First-principles data

| Crystal | Symmetry | System | Method | Calculated band gap [eV] | experiment |
|---|---|---|---|---|---|
| tetragonal lutetium barium copper oxide (LuBa2Cu3O6) | P4/mmm, tetragonal | - | LDA | 0.00 | - |
| kesterite copper zinc tin sulphide | - | biaxial ε_∥ = +0.8%, (001) plane | PBE | 0.17 | - |
| t-zirconium(IV) oxide | - | under uniaxial strain of +0.75% in the [110] direction | PBE | 3.99 | unstrained ZrO2 (tetragonal, P42/nmc): band gap 5.8 eV |
| tetragonal aluminum indium nitride (AlInN2) | P4/mmm, tetragonal | in the unit cell of ScInN2 | SCAN | 0.69 | Al0.5In0.5N (alloy, wurtzite, P63mc): optical gap 2.56 eV (film, sputtered on sapphire, degenerate n-type 10^20-10^21 cm-3, Burstein-Moss shifted) |
| trigonal manganese zinc oxide (MnZn5O6) | P3m1, trigonal | under uniaxial strain of -1.5% in the [11-20] direction | PBE | 0.00 | - |
| orthorhombic barium calcium titanium oxide (BaCaTi2O6) | Imm2, orthorhombic | under uniaxial strain of -1% in the [100] direction | PBE | 2.49 | - |
| tetragonal strontium zirconium trioxide | - | - | HSE06@PBE | 5.55 | - |
| tetragonal Zn2SSe | P-4m2, tetragonal | biaxial ε_∥ = -1.5%, (100) plane | PBE0@PBE | 3.49 | - |